DFT results

- monoclinic Lu₄AlSiNO₈ [P2₁/c, no. 14]: HSE06 hybrid DFT bulk modulus B_0 153 GPa
- tetragonal Sc₂CoAl [P4/mmm, no. 123]: MACE-MPA-0 (machine-learned potential) lowest zone-center optical phonon frequency (negative if imaginary) 142.5 cm^-1
- orthorhombic Eu₂BiSb₂ [Immm, no. 71], +2% uniaxial strain along [010]: DFT (PBEsol) volume 30.0 Å3/atom
- orthorhombic SnPtO₄ [Cmmm, no. 65]: HSE06 hybrid DFT average electron effective mass 0.29 m0
- orthorhombic CaRhFeAsP [Imm2, no. 44]: DFT-LDA (remark: doubtful: it relaxed to a cell whose proportions differ from the given one's by over 8%) formation energy per atom -0.88 eV atom⁻¹
- PbScAuSe3 [P21/m]: PET-OMAD-S (machine-learned potential) (remark: doubtful: it relaxed to a cell whose proportions differ from the given one's by over 8%) bulk modulus B_0 42 GPa
- monoclinic Bi₂RuTiO₆ [C2/m, no. 12]: r2SCAN meta-GGA lattice parameter a 6.006 Å, unit-cell edge length b 5.432 Å, cell length c 7.813 Å, D_calc 8.654 g/cc, mean nearest-neighbour distance 2.034 Å, cell angle beta (conventional cell) 93.44 deg
- cubic CoPd₇ [Fm-3m, no. 225]: DFT (PBEsol) volume 14.2 Å3/atom
- Sn3CuNi2 [R-3c]: DFT (PBEsol) density of electronic states g(E) within roughly 0.4 eV on either side of the Fermi level 0.468 states/eV per atom, VRH shear modulus G 48.77 GPa, polycrystalline Young's modulus (Hill) 128.6 GPa, elastic constant C11 162.9 GPa, elastic constant C12 101.0 GPa, elastic constant C13 88.08 GPa
- Zr2TaVGe2 [Immm]: r2SCAN meta-GGA formation energy per atom -0.75 eV atom⁻¹
- monoclinic ruthenium(VIII) oxide [C2/c, no. 15], -3% biaxial strain in the (100) plane: vdW-DF average electron effective mass 2.36 m0
- monoclinic SrTiAs₂O₈ [C2/c, no. 15]: SevenNet-0+D3(BJ) (machine-learned potential) formation energy per atom -2.14 eV atom⁻¹